Calculated properties

ZrTiAu in Imma | PET-OMAD-S (machine-learned potential) | bulk modulus 130 GPa
Cu2HgSiS4 in I-42m | GW (G₀W₀@r2SCAN) | calculated band gap 1.06 eV
Fe3Co2 in Fmmm | DFT (r2SCAN) | density of states within about 0.4 eV of the Fermi level 0.484 states/eV per atom | spin polarisation near the Fermi level -45.45 % | largest spin moment on one atom 2.879 μB
RhPt2Cu in Pmmm | DFT-PBEsol | energy of formation -0.05 eV/atom
ordered Mo2Si0.5Ge0.5 in I422 | DFT-PBEsol | volume 14.6 Å³/atom
InCu in P63/mmc | RPA@r2SCAN | energy of formation 0.03 eV/atom
CuSnP2 in I-42d | DFT (LDA) | lowest optical phonon at the zone centre (negative if imaginary) 88.94 cm⁻¹
SrCaMgPSb in Cmc21 | DFT-PBEsol | volume 27.8 Å³/atom
HfScAu8Zn2 in P-1, at p = 4.5 GPa | DFT-PBEsol | lowest optical phonon at the zone centre (negative if imaginary) 44.24 cm⁻¹
NbPtGa in F-43m | DFT (r2SCAN) (remark: without LO-TO splitting) | top optical phonon 213 cm-1
ScRuGe in P-62m | r2SCAN+rVV10 | energy of formation -0.86 eV/atom
Sr2SbI in R-3m | DFT-PBEsol | hole mass (harmonic mean over directions) 0.454 m_e | shear modulus (Hill average) 14.40 GPa | Young's modulus (Hill average) 36.09 GPa | elastic constant C11 48.05 GPa | elastic constant C12 15.54 GPa
ordered ZnS0.25Se0.25Te0.5 in Cm | DFT (LDA) (remark: doubtful: it includes the strain energy of another functional's geometry) | energy of formation -0.50 eV/atom
Pb2HgSTe2 in Imm2 | hybrid DFT (HSE06) | calculated band gap 0.00 eV
Zn6S5Te in P3m1 | PET-OMat-S (machine-learned potential) | elastic constant C44 25.45 GPa | Poisson's ratio (Hill average) 0.287 | longitudinal speed of sound in a polycrystal 4.748 km/s | transverse speed of sound in a polycrystal 2.596 km/s | elastic Debye temperature 309.3 K
WSi2C3 in Imm2 | rSCAN | density of states within about 0.2 eV of the Fermi level 0.379 states/eV per atom
HfTa2Mo in P4/mmm | N12 | lowest optical phonon at the zone centre (negative if imaginary) 88.18 cm⁻¹
V10AgAu in C2/m | DFT-PBEsol | lowest optical phonon at the zone centre (negative if imaginary) 46.23 cm⁻¹
Nb2S5 in C2/c | MACE-MPA-0 (machine-learned potential) | volume 21.1 Å³/atom
K2ScSbS4 in P2/m | r2SCAN+rVV10 | mean electron mass 0.87 m_e
La3SnN in Imm2 | hybrid DFT (HSE06) | calculated band gap 0.00 eV
CuAl5 in Pmmm | DFT-PBEsol | density of states within about 0.2 eV of the Fermi level 0.361 states/eV per atom
ordered HgTeSe0.5S1.5 in Cm | r2SCAN+D3(BJ) | energy of formation -0.14 eV/atom
ScFBrI in R3m | BEEF-vdW | calculated band gap 1.62 eV
B2NSb in R3m | DFT (r2SCAN) (remark: without LO-TO splitting) | top optical phonon 1124 cm-1
Sc6Sn2O in P-3m1 | DFT-PBEsol | bulk modulus 88 GPa
PdSe in P42/mmc, at p = 6 GPa | hybrid DFT (HSE06) (remark: doubtful) | calculated smallest direct gap 0.915 eV
La2N in P-3m1 | DFT (r2SCAN) | resistivity times mean free path, ρλ (in the basal plane) 14.12 10⁻¹⁶ Ω m² | resistivity times mean free path, ρλ (along c) 27.07 10⁻¹⁶ Ω m²
B3 ZnO | DFT (r2SCAN) | birefringence (extraordinary less ordinary index) 0.000; vs experiment: ZnO (hexagonal, P63mc): size of the birefringence = 0.016 (at 589 nm)
TiAu3 in P4/mmm | DFT-PBEsol | density of states within about 0.2 eV of the Fermi level 0.700 states/eV per atom | mean Fermi velocity 5.046 10⁵ m/s
ordered ScSi0.5Ge0.5 in Amm2, strained +2.25% in shear between [010] and [001] | DFT-PBEsol | density of states within about 0.2 eV of the Fermi level 0.508 states/eV per atom | mean Fermi velocity 4.385 10⁵ m/s | energy relative to the unstrained cell 1.745 meV/atom | shear stress 1.368 GPa
BiMoN3 in Cmcm | mBEEF | mean electron mass 0.38 m_e